Simulation summary

rhombohedral perovskite lanthanum aluminate, $\mathrm{v_{La}}$ defect, in its lowest form at each charge / HSE06 (remark: rough, as the host's stress is far from linear; not checked against measurements) / change in formation energy at a hydrostatic volume change of -1.5% (charge -3, Fermi level at the valence band top) -3 meV / change in formation energy at a hydrostatic volume change of +1.5% (charge -3, Fermi level at the valence band top) -4 meV / change in formation energy at +2% biaxial strain in the (001) plane (charge -3, Fermi level at the valence band top) -206 meV / change in formation energy at -1% strain under uniaxial stress along [100] in the most favourable orientation (charge -3, Fermi level at the valence band top) -245 meV / change in formation energy at +1% strain under uniaxial stress along [100] in the most favourable orientation (charge -3, Fermi level at the valence band top) -86 meV
A-type lanthanum oxide, $\mathrm{v_{La}}$-$\mathrm{F_{O}}$, in its lowest form at each charge / HSE06 (remark: not checked against measurements) / change in formation energy at a hydrostatic volume change of -1.5% (charge -2, Fermi level at the valence band top) 82 meV / change in formation energy at a hydrostatic volume change of +1.5% (charge -2, Fermi level at the valence band top) -108 meV / change in formation energy at -2% biaxial strain in the (001) plane (charge -2, Fermi level at the valence band top) 12 meV / change in formation energy at +2% biaxial strain in the (001) plane (charge -2, Fermi level at the valence band top) -402 meV / change in formation energy at -1% strain under uniaxial stress along [100] in the most favourable orientation (charge -2, Fermi level at the valence band top) -74 meV / change in formation energy at +1% strain under uniaxial stress along [100] in the most favourable orientation (charge -2, Fermi level at the valence band top) -62 meV
aluminum (No. 225), $\mathrm{Ni_{Al}}$ defect / PBEsol (remark: this method missed its lab check) / change in formation energy at a hydrostatic volume change of -1.5% -84 meV / change in formation energy at a hydrostatic volume change of +1.5% 83 meV / change in formation energy at -2% biaxial strain in the (111) plane -113 meV / change in formation energy at +2% biaxial strain in the (111) plane 125 meV / change in formation energy at -1% strain under uniaxial stress along [100] -12 meV / change in formation energy at +1% strain under uniaxial stress along [100] 22 meV
bixbyite indium oxide, $\mathrm{Na_{In}}$ defect, in its lowest form at each charge / HSE06 (remark: not checked against measurements) / change in formation energy at a hydrostatic volume change of -1.5% (charge -2, Fermi level at the valence band top) 93 meV / change in formation energy at a hydrostatic volume change of +1.5% (charge -2, Fermi level at the valence band top) -101 meV / change in formation energy at -2% biaxial strain in the (001) plane in the most favourable orientation (charge -2, Fermi level at the valence band top) 30 meV / change in formation energy at +2% biaxial strain in the (001) plane in the most favourable orientation (charge -2, Fermi level at the valence band top) -225 meV / change in formation energy at -1% strain under uniaxial stress along [110] in the most favourable orientation (charge -2, Fermi level at the valence band top) 4 meV / change in formation energy at +1% strain under uniaxial stress along [110] in the most favourable orientation (charge -2, Fermi level at the valence band top) -36 meV